DFT results

Within PET-OMat-S (machine-learned potential), In2CS in R3m is found to have a lowest q = 0 optical phonon frequency ν_opt (minus sign if imaginary) of 67.16 cm⁻¹. Within MACE-MPA-0 (machine-learned potential), CoNiCdGe in P4mm is found to have a lowest q = 0 optical phonon frequency ν_opt (minus sign if imaginary) of 83.55 cm⁻¹. Within PET-OMat-S (machine-learned potential), CsCuCl2Br in Cmcm is found to have a lowest q = 0 optical phonon frequency ν_opt (minus sign if imaginary) of -27.31 cm⁻¹. Within PET-OMat-S (machine-learned potential), PtPdSi2 in Pmn2_1 is found to have a lowest q = 0 optical phonon frequency ν_opt (minus sign if imaginary) of 45.05 cm⁻¹. Zn5Se2Te3 in R3m was studied in PET-MAD-S 1.6+D3(BJ) (machine-learned potential), where its lowest q = 0 optical phonon frequency ν_opt (minus sign if imaginary) equals 33.74 cm⁻¹. In2AlNP2 in P3m1 was studied in DFT-PBEsol, where its lowest q = 0 optical phonon frequency ν_opt (minus sign if imaginary) equals 59.04 cm⁻¹. Ba3SrBi2 in Immm was studied in PET-OMAD-S (machine-learned potential), where its lowest q = 0 optical phonon frequency ν_opt (minus sign if imaginary) equals 34.98 cm⁻¹. Within SevenNet-l3i5 (machine-learned potential), ZrTiGeSi3 in C2 is found to have a lowest q = 0 optical phonon frequency ν_opt (minus sign if imaginary) of 113.5 cm⁻¹.